Computed values

| Crystal | Symmetry | Case | Theory | Remark | Result |
|---|---|---|---|---|---|
| RbTiBr3 (rubidium titanium bromide) | P6_3/mmc, no. 194 | -2.4% biaxial strain in the (11-20) plane | OFR2 | - | D(E) averaged from about 0.2 eV below to about 0.2 eV above EF 0.435 states/eV per atom |
| RuNiF6 (ruthenium nickel fluoride) | R-3, no. 148 | on the lattice of FeNiF6 | r²SCAN | - | D(E) averaged from about 0.2 eV below to about 0.2 eV above EF 0.622 states/eV per atom; spin polarization near EF -100 %; max. atomic spin moment ms 1.756 μ_B |
| Fe-Pt-Ni compound Fe3PtNi2 | P3m1, no. 156 | - | HISS | - | D(E) averaged from about 0.2 eV below to about 0.2 eV above EF 0.314 states/eV per atom; spin polarization near EF -28.76 %; max. atomic spin moment ms 3.192 μ_B |
| Ti-Pt-Al compound TiPt2Al | P4/mmm, no. 123 | - | PBEsol | - | D(E) averaged from about 0.2 eV below to about 0.2 eV above EF 0.650 states/eV per atom; mean carrier speed at the Fermi energy 3.746 10⁵ m/s; VRH shear modulus G 81.10 GPa; polycrystalline Young's modulus (Hill) 215.8 GPa; elastic modulus C11 300.8 GPa; elastic modulus C12 141.0 GPa |
| CrNi6Sb (chromium nickel antimonide) | P4/mmm, no. 123 | -1.6% uniaxial strain along [110] | r²SCAN | - | D(E) averaged from about 0.2 eV below to about 0.2 eV above EF 0.872 states/eV per atom; spin polarization near EF 36.80 %; max. atomic spin moment ms 2.570 μ_B |
| Y3SiN | Pm-3m, no. 221 | on the lattice of Y3GeN | WC | - | D(E) averaged from about 0.2 eV below to about 0.2 eV above EF 0.552 states/eV per atom |
| Mn-Ir-Pd compound MnIr3Pd | Imm2, no. 44 | on the lattice of MnCo3Pd | r²SCAN-L | - | D(E) averaged from about 0.2 eV below to about 0.2 eV above EF 0.901 states/eV per atom |
| Ni-Cu compound Ni7Cu2 | P-62m, no. 189 | - | r²SCAN | - | D(E) averaged from about 0.2 eV below to about 0.2 eV above EF 0.955 states/eV per atom; spin polarization near EF -70.04 %; max. atomic spin moment ms 0.801 μ_B |
| Hf4InC2As | P-6m2 | - | r²SCAN | - | D(E) averaged from about 0.2 eV below to about 0.2 eV above EF 0.361 states/eV per atom |
| ordered W0.6Mo0.4N | Cm, no. 8 | +0.5% biaxial strain in the (001) plane | PBEsol | - | D(E) averaged from about 0.2 eV below to about 0.2 eV above EF 0.516 states/eV per atom; strain energy per atom 0.942 meV per atom; mean in-plane stress (negative in compression) 3.324 GPa |
| VO2(R) | - | +3% shear strain between [001] and [100] | r²SCAN | - | D(E) averaged from about 0.2 eV below to about 0.2 eV above EF 0.458 states/eV per atom; spin polarization near EF 100 %; max. atomic spin moment ms 0.955 μ_B; strain energy per atom 3.601 meV per atom; shear component of the stress tensor 3.903 GPa |
| Fe-Ni-Ag compound FeNiAg2 | P4mm, no. 99 | - | r²SCAN | - | D(E) averaged from about 0.2 eV below to about 0.2 eV above EF 0.693 states/eV per atom; mean carrier speed at the Fermi energy 3.443 10⁵ m/s; spin polarization near EF -63.69 %; max. atomic spin moment ms 3.079 μ_B |
| Rh-Cu compound Rh5Cu3 | Cmmm, no. 65 | - | GAM | - | D(E) averaged from about 0.2 eV below to about 0.2 eV above EF 1.478 states/eV per atom |
| Ag4InSnSb2 (silver indium tin antimonide) | P-4m2, no. 115 | - | r²SCAN | - | D(E) averaged from about 0.2 eV below to about 0.2 eV above EF 0.322 states/eV per atom |
| Mo-Pd compound MoPd7 | I4/mmm, no. 139 | -0.75% biaxial strain in the (100) plane | OFR2 | - | D(E) averaged from about 0.2 eV below to about 0.2 eV above EF 0.912 states/eV per atom |
| post-perovskite CaRhO3 | - | - | r²SCAN | - | D(E) averaged from about 0.2 eV below to about 0.2 eV above EF 0.273 states/eV per atom; spin polarization near EF -99.11 %; max. atomic spin moment ms 0.583 μ_B |
| Hf-Pd-Pb compound Hf3Pd2Pb3 | P-62m, no. 189 | - | rev-vdW-DF2 | - | D(E) averaged from about 0.2 eV below to about 0.2 eV above EF 0.624 states/eV per atom |
| Pt2Si | P-62m | +3.38% shear strain between [0001] and [1-100] | SCAN+rVV10 | - | D(E) averaged from about 0.2 eV below to about 0.2 eV above EF 0.199 states/eV per atom |
| ZrMoSi2C4 | P3m1, no. 156 | - | r²SCAN | - | D(E) averaged from about 0.2 eV below to about 0.2 eV above EF 0.252 states/eV per atom |
| Cs2KVCl6 (cesium potassium vanadium chloride) | Fm-3m, no. 225 | - | AM05 | doubtful: the average over energy may be far from the value at the Fermi level itself, and can even change the other way | D(E) averaged from about 0.2 eV below to about 0.2 eV above EF 0.786 states/eV per atom |
| TiIr3SiGe | P-6m2, no. 187 | - | mBEEF | - | D(E) averaged from about 0.2 eV below to about 0.2 eV above EF 0.790 states/eV per atom |
| Ta2W3N5 (tantalum tungsten nitride) | Amm2, no. 38 | +1% biaxial strain in the (001) plane | r²SCAN | - | D(E) averaged from about 0.2 eV below to about 0.2 eV above EF 0.396 states/eV per atom; strain energy per atom 5.075 meV per atom; mean in-plane stress (negative in compression) 7.716 GPa |
| Fe4IrCoSi2 (iron iridium cobalt silicide) | P-4m2, no. 115 | - | r²SCAN | - | D(E) averaged from about 0.2 eV below to about 0.2 eV above EF 0.432 states/eV per atom; spin polarization near EF 0.57 %; max. atomic spin moment ms 2.937 μ_B; orbital part of the moment on the most strongly magnetic element 0.039 μ_B |
| HfV4Mo | Cmmm | on the lattice of TiV4Mo | r²SCAN+rVV10 | - | D(E) averaged from about 0.2 eV below to about 0.2 eV above EF 1.102 states/eV per atom |